Calculations on monoclinic NbSe₂F₂ (C2/m) with vdW-DF-cx yield a net magnetization of 0.0 μB per atom. With r2SCAN meta-GGA, we obtain for monoclinic Na₂NiCoO₄ (P2/m) (remark: the magnetic order is undecided) a net magnetization of 0.1 μB per atom. Calculations on monoclinic Mg₂ZnP₂ (P2/m) with r²SCAN+rVV10 yield a net magnetization of 0.0 μB per atom. Calculations on VSbO4 (P-421m) with r²SCAN+U yield a net magnetization of 0.0 μB per atom. Calculations on cubic Ti₂TcZn (Fm3̄m) with r2SCAN meta-GGA yield a net magnetization of 0.0 μB per atom. Calculations on tetragonal TlCu₂GaSe₄ (I4̄) with r2SCAN meta-GGA yield a net magnetization of 0.0 μB per atom. Calculations on Cs3PtF (Cmcm) with r2SCAN meta-GGA yield a net magnetization of 0.0 μB per atom. Calculations on tetragonal EuGaHF₄ (P4/nmm) with r²SCAN+rVV10 (remark: the magnetic order is undecided) yield a net magnetization of 1.0 μB per atom. Calculations on trigonal Sc₃Be₄Ge₄ (P3̄m1) with r2SCAN meta-GGA yield a net magnetization of 0.0 μB per atom. Calculations on cubic samarium(III) oxide (Sm₂O₃) (Ia3̄) with HSE06 hybrid DFT (remark: 4f moments left out) yield a net magnetization of 0.0 μB per atom. With r²SCANh, we obtain for γ-lithium metaborate a net magnetization of 0.0 μB per atom. Calculations on hexagonal NdBr₂F (P6₃/mmc) with r²SCAN+rVV10 (remark: 4f moments left out) yield a net magnetization of 0.0 μB per atom. With r2SCAN meta-GGA, we obtain for rhombohedral In₂SeS (R3m) a net magnetization of 0.0 μB per atom. Calculations on SrPtSi3 (Cmmm) with r2SCAN meta-GGA yield a net magnetization of 0.0 μB per atom. With DFT (PBE), we obtain for TmCuAs2 (P4/nmm) (remark: 4f moments left out) a net magnetization of 0.0 μB per atom. Calculations on TaTc3C (Pm-3m) with r2SCAN meta-GGA yield a net magnetization of 0.0 μB per atom. With r²SCAN+rVV10, we obtain for Zn2Ni3O6 (C2/m) a net magnetization of 0.4 μB per atom. With r2SCAN meta-GGA, we obtain for monoclinic LiNb₃O₆ (C2/m) a net magnetization of 0.0 μB per atom. With HSE06+D3, we obtain for orthorhombic LiOsWO₆ (Pbcn) a net magnetization of 0.0 μB per atom. With r²SCAN+U, we obtain for orthorhombic molybdic oxide (MoO₃) (Ima2) a net magnetization of 0.0 μB per atom. With r²SCAN+rVV10, we obtain for Tl3CdSbO5 (C2/m) a net magnetization of 0.0 μB per atom. Calculations on orthorhombic PtCuSi (Pnma) with r2SCAN meta-GGA yield a net magnetization of 0.0 μB per atom. With DFT (PBE), we obtain for cubic Li₂PdPb (F4̄3m) a net magnetization of 0.0 μB per atom. With r²SCAN+rVV10, we obtain for orthorhombic KBiHfS₄ (Pmm2) a net magnetization of 0.0 μB per atom.